Calculated properties

r2SCAN+rVV10//rev-vdW-DF2 gives Al/Ir-terminated IrAl(110) with adsorbed Al(C2H5)Cl (remark: the same calculation in rev-vdW-DF2 missed its lab check) a formation energy ΔE_f with respect to solid aluminum and gaseous CH4, HCl and H2 of -1.76 eV.